Computed values

PET-OMat-S (machine-learned potential) gives a neutral W monovacancy (V$_{W}$) (next to 1 Ge and 9 Si) in W$_{4}$Ge$_{3}$Si$_{5}$ (Amm2) (pure-element reservoirs, 24-atom supercell) an E$_{f}$ of 3.3 eV.
DFT (PBE) predicts that a neutral Pd monovacancy (V$_{Pd}$) in L12 Au$_{3}$Pd (supercell of 32 atoms, under palladium-rich conditions) has an E$_{f}$ of 0.8 eV.
PET-MAD-S 1.6 (machine-learned potential) gives a neutral Nb vacancy in a sheet of NbWS4 (36-atom cell, from the pure elements) an E$_{f}$ of 6.7 eV.
SevenNet-0 (machine-learned potential) gives a neutral O vacancy (site 4 of 4) in BaSrTi2O6 (P4mm) (30-atom cell, from the pure elements) an E$_{f}$ of 5.2 eV.
r2SCAN+D3(BJ)-ATM gives a neutral Au monovacancy (V$_{Au}$) (site 2 of 2) in Au$_{2}$SnS$_{3}$ (gold tin sulfide) (Cc) (pure-element reservoirs, 36-atom supercell) (remark: doubtful: it includes the strain energy of another functional's geometry) an E$_{f}$ of 1.1 eV.
DFT (LDA) gives a neutral Te monovacancy (V$_{Te}$) in GaInSeTe (R3m) (+1% biaxial epitaxial strain on (0001) (ordered-phase indexing), 28-atom simulation cell, elemental phases as reference) (remark: doubtful: it includes the strain energy of another functional's geometry) an E$_{f}$ of 1.4 eV.
PET-OMat-S (machine-learned potential) predicts that a neutral Ge monovacancy (V$_{Ge}$) (4-fold site) in Ge$_{2}$SiN$_{4}$ (Imma) (pure-element reservoirs, 28-atom supercell) has an E$_{f}$ of 7.0 eV.
DFT (r2SCAN) predicts that a neutral N monovacancy (V$_{N}$) (next to 1 Al and 5 Sc) in Sc$_{3}$AlN$_{4}$ (scandium aluminum nitride) (Cmmm) (pure-element reservoirs, 32-atom supercell) has an E$_{f}$ of 4.1 eV.
DFT (LDA) gives a neutral O monovacancy (V$_{O}$) (next to 1 Hf and 1 Ti) in Pb$_{2}$HfTiO$_{6}$ (lead hafnium titanium oxide) (P4mm) (pure-element reservoirs, 30-atom supercell) (remark: doubtful: it includes the strain energy of another functional's geometry) an E$_{f}$ of 5.7 eV.
DFT (PBEsol) predicts that neutral Sn on the In site (Sn$_{In}$) in Nb$_{6}$InSn intermetallic (Pm$\bar{3}$) (pure-element reservoirs, 32-atom supercell) has an E$_{f}$ of -0.8 eV.
DFT (r2SCAN) predicts that neutral Ni on the As site (Ni$_{As}$) in niccolite (NiAs) (supercell of 32 atoms, under arsenic-rich conditions) (remark: doubtful: it includes the strain energy of another functional's geometry) has an E$_{f}$ of 1.8 eV.
DFT (PBEsol) predicts that neutral Hf on the Zr site (Hf$_{Zr}$) (site 1 of 2) in Zr$_{3}$HfCN$_{3}$ (Pmmm) (pure-element reservoirs, 32-atom supercell) has an E$_{f}$ of 0.0 eV.
MACE-MPA-0 (machine-learned potential) gives a neutral P vacancy (next to 1 Al and 3 Ga) in GaAlP2 (P3m1) (36-atom cell, from the pure elements) an E$_{f}$ of 3.0 eV.
PET-OMat-S (machine-learned potential) predicts that neutral Hf on the Zr site (Hf$_{Zr}$) in Hf$_{3}$Zr$_{2}$N$_{5}$ (hafnium zirconium nitride) (R$\bar{3}$m) (pure-element reservoirs, 30-atom supercell) has an E$_{f}$ of 0.0 eV.
SCAN predicts that a neutral Ge vacancy (site 2 of 3) in Ge3Si5 (P3m1) (32-atom cell, Si-rich) (remark: doubtful: it includes the strain energy of another functional's geometry) has an E$_{f}$ of 4.0 eV.
DFT (PBEsol) predicts that a neutral Hf interstitial (Hf$_{i}$) in t-HfO$_{2}$ (+3% biaxial (001) strain, 24-atom supercell, O-rich conditions) has an E$_{f}$ of 14.1 eV.
MACE-MPA-0+D3(BJ) (machine-learned potential) gives a neutral Cd monovacancy (V$_{Cd}$) (site 1 of 2) in CdZn$_{2}$S$_{3}$ (cadmium zinc sulfide) (P3m1) (pure-element reservoirs, 36-atom supercell) an E$_{f}$ of 3.0 eV.
DFT (LDA) predicts that a neutral Si monovacancy (V$_{Si}$) (site 6 of 6) in SiGe (Cm) (supercell of 36 atoms, under germanium-rich conditions) has an E$_{f}$ of 2.5 eV.
SevenNet-0 (machine-learned potential) predicts that a neutral N monovacancy (V$_{N}$) (6-fold site) in Zr$_{2}$Ba$_{2}$N$_{3}$F$_{3}$ (P$\bar{4}$m2) (pure-element reservoirs, 30-atom supercell) has an E$_{f}$ of 4.2 eV.
DFT (r2SCAN) gives a neutral Au-on-Cu antisite in L12 Cu3Au (Pm-3m) (32-atom cell, Au-rich) (remark: doubtful) an E$_{f}$ of 0.1 eV.
DFT (r2SCAN) gives neutral Pb on the Nb site (Pb$_{Nb}$) in A15 PbNb$_{3}$ (supercell of 32 atoms, under lead-rich conditions) (remark: doubtful: it includes the strain energy of another functional's geometry) an E$_{f}$ of 1.1 eV.
PBE+D3(BJ) gives a neutral Li interstitial in BiSb3S3Te3 (P1) (30-atom cell, from the pure elements) an E$_{f}$ of -0.9 eV.
PET-MAD-S 1.6 (machine-learned potential) gives a neutral In vacancy in LaIn3 (Pm-3m) (32-atom cell, La-rich) an E$_{f}$ of 0.5 eV.
DFT (LDA) gives a neutral Se-on-S antisite (next to 3 Ti) in TiMoS2Se2 (P3m1) (24-atom cell, from the pure elements) (remark: doubtful: it includes the strain energy of another functional's geometry) an E$_{f}$ of 0.7 eV.